Calculated properties

Al(CH3)I2(ads) → Al(CH3)I(ads) + I(ads) on Al3Sc(111) with mixed Al/Sc termination by rev-vdW-DF2 (remark: this method puts whole depositions too far uphill) → reaction energy with each species adsorbed separately -0.15 eV
hydroxylated monoclinic HfO2(-111), with 2.3 terminal OH and 2.3 bridging OH per nm², band of the skeletal bend at N bonded to two C, Hf and Si (mixed with the skeletal bend at Si bonded to two C, N and O; one mode per cell) at the reacting site after the step O-H* + SiMe2(NMe2)2 → O-SiMe2(NMe2)* + HNMe2, 1.3 nm² cell by r2SCAN+rVV10 (remark: the product may have lower forms) → contribution of the assigned motion to the band 37 %
sinoite (disilicon dinitride oxide), vacancy on the N sublattice, charge 0, spin 1/2, about C1 symmetry, nucleus: Si with 1 O at 1.63 Å and 2 N at 1.72 to 1.75 Å, 3.22 Å from the atom with the most spin by DD-PBE0 on HSE06 geometries (remark: a lower, rearranged state exists; the state is in doubt) → local spin population from Voronoi analysis 0.173 electrons
CuAu-I ordered InGaAs2 [P-4m2], vacancy of In next to interstitial H, an ordered alloy, in its lowest form at each charge by DD-r2SCAN (remark: not checked against measurements) → lowest eigenvalue of the elastic dipole tensor in charge state -1, with the Fermi level at the VBM (positive for lattice expansion) -13.2 eV, middle eigenvalue of the elastic dipole tensor, charge state -1, EF at the valence band maximum (positive for lattice expansion) -7.1 eV, maximum principal elastic dipole, charge -1, EF − E_VBM = 0 (positive for expansion) -1.9 eV
amorphous In-Ga-Zn oxide (In:Ga:Zn = 3:1:2), O atom (bonded to 1 In, 2 Ga and 1 Zn at 1.88 to 2.35 Å), defect-free, quenched sample 4 by r2SCAN with semicore states (remark: such values missed their lab check; a learned potential made the glass) → ¹⁷O C_Q 2.48 MHz
bare Ru(0001), intact adsorbed NO, coverage 0.99 per nm² by r2SCAN on r2SCAN+rVV10 geometries → Φ_(surface+adsorbate) 5.36 eV
wurtzite Ga0.75Sc0.25N doped with 16.7% La on the cation sites, stress-free, Ga28Sc12La8N48 SQS supercell, one configuration by r2SCAN+rVV10 → density 5.518 g/cc, ω_eff,⊥ of the polar phonons (⊥ c) 441 1/cm, effective polar phonon frequency parallel to c 389 1/cm
Al(Me-amd)Cl adsorbed on Al-terminated RuAl(100), Me-amd: N,N'-dimethylacetamidinate by RPBE//rev-vdW-DF2 (remark: the same calculation in rev-vdW-DF2 missed its lab check) → formation energy E_f with respect to solid aluminum and gaseous CH4, NH3, HCl and H2 3.19 eV
amorphous InGaZnO4 of low density (5.24 g/cm³), O atom (neighbours Ga at 1.93 Å (which has 4 O), In at 2.10 Å (5 O), Zn at 2.23 Å (4 O), In at 2.28 Å (5 O)), defect-free, quenched sample 4, 1 eV broadening, energy scale calibrated to ZnO's measured peak by LAK with a full core hole on r2SCAN geometries (remark: such values missed their lab check; a learned potential made the glass) → oxygen K-edge photoabsorption onset (defined by σ reaching 0.25 Mb) 531.75 eV, normalized first moment of the O K-edge XAS spectrum over 528–548 eV 538.37 eV, energy of the 1st of 4 peaks in the oxygen K-edge X-ray absorption spectrum 533.1 eV, energy position of oxygen K-edge XANES peak 2 of 4 537.5 eV, O K-edge absorption peak energy (3rd of 4 peaks) 539.8 eV, E_peak (O K-edge XAS, peak 4 of 4) 543.0 eV
hcp Ru(0001) / B20 PdAl(001) junction, bottom-to-top order, 15:4 surface-cell match, maximum strain 1%, 7° twist between close-packed rows of successive crystals by PBEsol (remark: the same calculation in r2SCAN missed its lab check; an idealized interface) → work of adhesion between the lower Ru and the upper PdAl 3.21 J m⁻²
iridium ditelluride [#12], r2SCAN-optimized geometry with lattice parameters b < c < a by r2SCAN+SOC → ρ0λ from the directionally averaged conductivity in the constant-mean-free-path approximation 58.5 ×10⁻¹⁶ Ω m²
5-layer stack of MoS2 in AbA BcB CbC BcB AbA stacking, stacking listed bottom to top, anions in uppercase by LDA (remark: not checked against measurements; the LDA lacks long-range dispersion) → interlayer E_bind (per interface) 12.73 meV/Å^2
clean alpha-Al2O3 (0001), ordered monolayer of the sulfonic acid C8H18O3S (R-SO3H → RSO3* + H*, R = octyl, H* on a surface anion) by optB88-vdW on rev-vdW-DF2 geometries (remark: this kind of calculation missed its lab check) → surface coverage that minimizes the energy per molecule (out of 2.56, 3.41 and 5.11) 3.41 molecules/nm²
otherwise H-covered Si(110), reaction GeH3* + H* → GeH2* + H2(g) (elimination from an adsorbed fragment; the group's H leaves with the other site's H) at two bonded surface atoms (Ge-GeH3 and Ge-H), 1.25 nm² cell by rev-vdW-DF2//r2SCAN+rVV10 (remark: not checked against measurements) → energy of reaction to the separated products, best of the sites examined 1.32 eV
beta-silicon nitride, O incorporated on the N sublattice next to C incorporated on the Si sublattice, lowest-energy structure taken separately for each charge by HSE06 (remark: not checked against measurements) → change in defect formation energy at -1.5% volumetric strain under hydrostatic deformation, charge state +1, Fermi level at the VBM -152 meV, change in defect formation energy at +1.5% volumetric strain under hydrostatic deformation, charge state +1, Fermi level at the VBM 139 meV, E_form(ε_biax = -2%) − E_form(ε_biax = 0), (001) plane, q = +1, EF = EV -80 meV, E_form(ε_biax = +2%) − E_form(ε_biax = 0), (001) plane, q = +1, EF = EV -27 meV, change in defect formation energy at -1% strain under uniaxial stress along [100] for charge state +1, most favorable orientation, Fermi level at the VBM -107 meV, change in defect formation energy at +1% strain under uniaxial stress along [100] for charge state +1, most favorable orientation, Fermi level at the VBM -61 meV
gaseous AlPhCl2⁻, doublet, anion of: dichloro(phenyl)aluminium by ωB97X-D3(BJ) → Al Hirshfeld charge 0.14 e, Hirshfeld charge on the phenyl ligand -0.43 e, q_Hirshfeld per Cl atom -0.35 e, Hirshfeld spin population on the Al atom 0.74, Hirshfeld spin population on the phenyl ligand 0.12, unpaired spin population on each chlorine from Hirshfeld analysis 0.07
In-Ga-O in the amorphous phase (In:Ga at. ratio 2:1), In atom (neighbours O at 2.15, 2.21, 2.24, 2.34, 2.35 and 2.57 Å; H at 1.81 Å; nearest metal In at 2.89 Å; 1.81 Å from the defect) at interstitial H (charge -1; as H on metal; nearest metals In at 1.8 Å, In at 2.2 Å, In at 2.5 Å, In at 3.0 Å and In at 3.2 Å) by HSE06 ΔSCF on r2SCAN geometries (remark: not checked against measurements; a learned potential made the glass; usually not the lowest form at this charge; includes a lasting rearrangement of the glass; without the cell's charged background, about 0.2 eV higher per unit of positive charge) → ΔEB(In 3d) with respect to the pristine-film In average 0.13 eV
low quartz (silicon dioxide), H at an interstitial site next to N incorporated on the O sublattice, charge -1, spin 1/2, about C1 symmetry, nucleus: Si with 4 O at 1.66 to 1.70 Å, 2.29 Å from the atom with the most spin by PBEsol on HSE06 geometries (remark: this charge is never the stable one) → local spin population from Voronoi analysis 0.229 electrons
bare Cu(111), full inhibitor layer of imidazole (bound by imidazole → C3H3N2* + ½ H2), 1.48 nm² cell, 6.1 molecules per nm² by rev-vdW-DF2//r2SCAN+rVV10 (remark: r2SCAN+rVV10 missed its lab check on layers' densities and losses) → mean ΔE_rxn per molecule -0.34 eV, reaction energy for returning the most weakly bound molecule to the layer -0.05 eV
gaseous BHI2, name: diiodoborane by ωB97M-V//ωB97X-D3(BJ) → vertical ionization energy 9.57 eV
bimolecular gas-phase exchange SiH(CH3)3 + AlH3 → SiH2(CH3)2 + AlH2(CH3) by ωB97X-D3(BJ) → reacting Si-C bond length in reactant 1 1.87 Å, Mayer bond order of the reacting Si-C bond in the first reactant 1.11, q_Hirshfeld(Si) in the first reactant 0.36 e, d(Al–H) of the reacting bond in the second reactant 1.59 Å, Mayer bond order of the reacting Al-H bond in the second reactant 0.95, Hirshfeld charge at the Al center of the second reactant 0.49 e
gaseous Zr(NMe2)3(Me-amd), Me-amd: N,N'-dimethylacetamidinato by PBE0-D3(BJ) → dipole moment 2.82 D, energy of the highest occupied molecular orbital -5.24 eV, calculated HOMO–LUMO gap 4.86 eV, ZPE 982.4 kJ mol⁻¹, S⦵(298 K) 699 J/(mol K), harmonic IR peak position of the most intense band 1614 1/cm
cubic yttrium(III) oxide, yttrium–oxygen divacancy, lowest-energy structure taken separately for each charge by HSE06 (remark: the supercell may bias an open shell's anisotropy; not checked against measurements) → lowest eigenvalue of the elastic dipole tensor in charge state -2, with the Fermi level at the VBM (positive for lattice expansion) 5.5 eV, middle eigenvalue of the elastic dipole tensor, charge state -2, EF at the valence band maximum (positive for lattice expansion) 7.7 eV, maximum principal elastic dipole, charge -2, EF − E_VBM = 0 (positive for expansion) 15.4 eV
cobalt aluminide [#221], Cl bound to the Co vacancy, Cl coordinated by 8 Al and 5 Co by r²SCAN (remark: not checked against measurements; run without spin, though r2SCAN would give the crystal moments; the small cell strains the interstitial, raising its energy) → interstitial Cl–vacancy binding energy without zero-point correction (positive = attractive) 3.91 eV, Eb of interstitial Cl to the vacancy (with ZPE, Eb > 0 for attraction) 3.95 eV
the gas-phase reaction AlH3(NEtMe2) + H2O → AlH2(OH)(NEtMe2) + H2 by PBE0-D3(BJ) → modulus of the imaginary harmonic frequency of the transition structure 1085 1/cm, breaking O-H bond length in the transition state 1.249 Å, breaking Al-H bond length in the transition state 1.882 Å, forming H-H bond length in the transition state 1.008 Å, Al-O distance of the forming bond at the TS 1.914 Å
wurtzite ZnO doped with 25% Ca on the cation sites, (0001) layer biaxially strained by -3%, one Zn36Ca12O48 quasirandom cell, no configurational averaging by r2SCAN+rVV10 → effective coordination number of Zn 4.0, d_mean(Zn), bond length 1.963 Å, effective coordination number of Ca 4.0, d_mean(Ca), bond length 2.202 Å, effective coordination number of O 3.7, d_mean(O), bond length 1.996 Å
gaseous SiCl3(dmp)⁻, doublet, anion of: trichloro(3-dimethylaminopropyl)silane by ωB97X-D3(BJ) → Si Hirshfeld charge 0.18 e, lowest Hirshfeld partial charge on any Cl atom -0.34 e, most positive Hirshfeld charge on a single Cl atom -0.27 e, Hirshfeld charge on the 3-dimethylaminopropyl ligand -0.25 e, Hirshfeld spin population on the Si atom 0.54, minimum Hirshfeld atomic spin population ρs(Cl) 0.07
ZrO2 with the monoclinic P21/c crystal structure, epitaxially strained to the (001) plane of the polar phase at -3% biaxial strain, in its own lowest-energy orientation by r²SCAN (remark: not checked against measurements) → shortest axis of the pseudocubic unit cell 4.920 Å, intermediate-length cell edge in the pseudocubic setting 5.127 Å, max(apc, bpc, cpc) 5.446 Å
adsorbate-free TiN(100), ordered monolayer of the thiol C8H18S (R-SH → RS* + ½ H2, R = octyl), molecular coverage 3.74 nm⁻², 1 per periodic cell by optB88-vdW on rev-vdW-DF2 geometries (remark: this kind of calculation missed its lab check; such changes were mostly too negative; noisy by about 0.05 eV) → work-function modification Δϕ due to the coating 1.38 eV
bare tetragonal W2N(001), of the β-Mo2N type, reaction SiMe3(NMe2) → SiMe3* + NMe2* (SiMe3(NMe2) = (dimethylamino)trimethylsilane), A = 1.46 nm² per cell by r2SCAN+rVV10 (remark: not checked against measurements; the slab has a lower form) → reaction energy to the adsorbed products, relative to the separated reactants -1.99 eV
(001)-oriented germanium (2×1 surface, bare apart from the active site), band of the bend of GeH bonded to three Ge (2 modes per cell) at the reacting site before the step I* + H* → HI(g) (at facing atoms of two dimer rows (Ge-I and Ge-H)), in-plane cell area of 2.6 nm² by PBEsol (remark: not checked against measurements; rough, from few k-points) → IR band intensity per simulation cell (sum over both field directions parallel to the surface) 1100 km/mol
gas-phase reaction Ru(Me-amd)3 + H2O → Ru(OH)(Me-amd)2 + HMe-amd, Me-amd: N,N'-dimethylacetamidinato by ωB97M-V//PBE0-D3(BJ) (remark: not checked against measurements) → reaction enthalpy change, ΔH_rxn (298 K) 98.3 kJ mol⁻¹, Gibbs free energy change of the reaction at 298 K and 1 bar 84 kJ mol⁻¹, Gibbs free energy change of the reaction at 500 K and 1 bar 71 kJ mol⁻¹, Gibbs free energy change of the reaction at 700 K and 1 bar 57 kJ mol⁻¹